Task: estimate the r2SCAN meta-GGA result for Sr3HfFe2O9 in P-3m1.
Answer: density of states within about 0.4 eV of the Fermi level 0.090 states/eV per atom, spin polarisation near the Fermi level 68.66 % and largest spin moment on one atom 3.441 μB

Q: What does MACE-MPA-0 (machine-learned potential) give for La_{Ba} (10-fold site) in Ba4Al5 intermetallic in P63/mmc, hexagonal (on 1 of 16 sublattice sites)?
A: The substitution energy is 0.09 eV.